Calculated properties

Formula  Space group  Method  Bulk modulus [GPa]  lab value
Mg2FeNiF8 (magnesium iron nickel fluoride)  Immm, no. 71  SevenNet-l3i5 (machine-learned potential)  101  -
N-phase NaNbO3  -  PBEsol  117  NaNbO3 (Pbcm): bulk modulus 157.5 GPa (298 K)